[r²SCAN+D3(BJ)] orthorhombic tin zinc oxide Sn2ZnO3 in No. 31, freestanding sheet, layer number N = 1: enthalpy of formation = -1.27 eV per atom
[HSE06] Nb2V2C3 in C2/m (remark: doubtful: it includes the strain energy of another functional's geometry): enthalpy of formation = -0.73 eV per atom
[MS1] Ca2LaInSe2S2 in P2/m: enthalpy of formation = -1.75 eV per atom
[SCAN+rVV10] NaIBr2 in P63/mmc (remark: doubtful: it includes the strain energy of another functional's geometry): enthalpy of formation = -1.13 eV per atom
[LDA] orthorhombic barium indium arsenide BaInAs in No. 62 (remark: doubtful: it includes the strain energy of another functional's geometry): enthalpy of formation = -0.84 eV per atom
[r²SCAN+rVV10] monoclinic strontium iron niobium oxide Sr2FeNbO6 in No. 14 (remark: not the ground state): enthalpy of formation = -2.93 eV per atom
[GAM] orthorhombic Ga1 In3 P2 Sb2 in No. 38: enthalpy of formation = -0.02 eV per atom
[r2SCAN] tetragonal ZrV5Ir2 intermetallic in No. 115: enthalpy of formation = -0.46 eV per atom
[WC] monoclinic Ge1 Mg1 O8 Si2 Zn1 in No. 8 (remark: doubtful: it includes the strain energy of another functional's geometry): enthalpy of formation = -2.27 eV per atom
[MACE-MPA-0 (machine-learned potential)] PdNi5Se8 in F-43m: enthalpy of formation = -0.32 eV per atom
[r²SCAN-L] Pb5SnSe4S2 in P2/m (remark: doubtful: it includes the strain energy of another functional's geometry): enthalpy of formation = -0.63 eV per atom
[r2SCAN] monoclinic cobalt nickel boride Co3NiB4 in No. 6: enthalpy of formation = -0.29 eV per atom
[HSE06] tetragonal scandium germanide ScGe in No. 141 (remark: doubtful: it includes the strain energy of another functional's geometry): enthalpy of formation = -0.88 eV per atom
[r2SCAN] BaAl2S4 in I422: enthalpy of formation = -1.75 eV per atom
[r2SCAN] tetragonal Fe4Pt4Ni intermetallic in No. 139 (remark: doubtful: it includes the strain energy of another functional's geometry): enthalpy of formation = -0.21 eV per atom
[HSE06] trigonal yttrium copper silver selenide Y4Cu3AgSe8 in No. 156: enthalpy of formation = -1.46 eV per atom
[PET-OMat-S (machine-learned potential)] orthorhombic Ge1 Pd1 S1 in No. 29: enthalpy of formation = -0.44 eV per atom
[rev-vdW-DF2] monoclinic C2 N2 Ni1 S1 Se1 in No. 8: enthalpy of formation = 0.23 eV per atom
[r2SCAN] tetragonal HfAg3 intermetallic in No. 129: enthalpy of formation = -0.03 eV per atom
[r²SCAN+rVV10] rhombohedral PtNi6 intermetallic in No. 148 (remark: doubtful: it includes the strain energy of another functional's geometry): enthalpy of formation = -0.04 eV per atom
[HSE06] cubic palladium copper boride Pd5Cu5B2 in No. 216 (remark: doubtful: it includes the strain energy of another functional's geometry): enthalpy of formation = -0.24 eV per atom
[r²SCAN+rVV10] monoclinic Mo2 S1 Se2 Te3 W1 in No. 8: enthalpy of formation = -0.50 eV per atom
[r²SCAN+rVV10] HfB12 in Fm-3m (remark: doubtful: it includes the strain energy of another functional's geometry): enthalpy of formation = -0.20 eV per atom
[PET-MAD-S 1.6 (machine-learned potential)] hexagonal magnesium yttrium copper germanide Mg3Y3CuGe2 in No. 189: enthalpy of formation = -0.66 eV per atom